orthorhombic Ca2SnO4 (space group No. 55), Mo-for-Ca substitution (Mo_Ca), sublattice concentration 1/8 by hybrid DFT (HSE06) (remark: doubtful: the moment doesn't fit the electron count, so bands are partly filled on this k-mesh) -> computed widest gap near the Fermi level 1.801 eV, computed gap between filled and empty levels 0.000 eV, net spin moment of the cell 2.778 μB, largest spin moment on one atom 2.448 μB [experiment: undoped Ca2SnO4 (Pbam): band gap = 5.05 eV]
PtSSe, P substituting for Se (site 3 of 4) in a sheet, 1 in 12 by DFT-PBEsol -> computed widest gap near the Fermi level 0.923 eV, computed gap between filled and empty levels 0.000 eV
monoclinic In8SeS7 (space group No. 6), Br-for-S substitution (Br_S) (site 1 of 7), sublattice concentration 1/14 by r2SCAN-L -> computed widest gap near the Fermi level 1.022 eV, computed gap between filled and empty levels 0.000 eV
stannite Cu2HgSiTe4 by PBE0-1/3+SOC -> computed widest gap near the Fermi level 1.807 eV, computed gap between filled and empty levels 1.807 eV
tetragonal La2NbO5 (space group No. 87), S-for-O substitution (S_O) (next to 4 La), sublattice concentration 1/20 by hybrid DFT (HSE06) -> computed widest gap near the Fermi level 2.822 eV, computed gap between filled and empty levels 2.822 eV
SrBi2Al2O7 (space group R32), Sn substituting for Bi, 1 in 8 by hybrid DFT (HSE06) -> computed widest gap near the Fermi level 1.961 eV, computed gap between filled and empty levels 1.912 eV, net spin moment of the cell 1 μB, largest spin moment on one atom 0.111 μB
rhombohedral ZnIn2TiO6 (space group No. 146), Cl-for-O substitution (Cl_O) (3-fold site), sublattice concentration 1/24 by hybrid DFT (HSE06) -> computed widest gap near the Fermi level 3.687 eV, computed gap between filled and empty levels 0.000 eV
BaBiO3 (space group R3), Ge substituting for Bi (site 2 of 2), 1 in 8 by hybrid DFT (HSE06) -> computed widest gap near the Fermi level 1.271 eV, computed gap between filled and empty levels 1.159 eV, net spin moment of the cell 1 μB, largest spin moment on one atom 0.142 μB
monoclinic MgCd6Te7 (space group No. 8), Ga-for-Cd substitution (Ga_Cd) (site 3 of 3), sublattice concentration 1/12 by DFT-PBEsol (remark: doubtful: it relaxed to a cell whose proportions differ from the given one's by over 8%) -> computed widest gap near the Fermi level 0.552 eV, computed gap between filled and empty levels 0.000 eV
wurtzstannite Cu2MnGeS4, neutral Cu on the Ge site (Cu_Ge), 32-atom simulation cell by r2SCAN+rVV10 -> computed widest gap near the Fermi level 0.443 eV, computed gap between filled and empty levels 0.000 eV [experiment: undoped Cu2MnGeS4 (Pmn21): band gap = 2.21 eV]
stannite Cu2CdSiTe4 (space group I-42m), Hf substituting for Cd, 1 in 4 by hybrid DFT (HSE06) -> computed widest gap near the Fermi level 0.394 eV, computed gap between filled and empty levels 0.000 eV, largest spin moment on one atom 0.000 μB
rhombohedral ScIn3GaN5 (space group No. 160) by DFT (r2SCAN) -> computed widest gap near the Fermi level 0.765 eV, computed gap between filled and empty levels 0.765 eV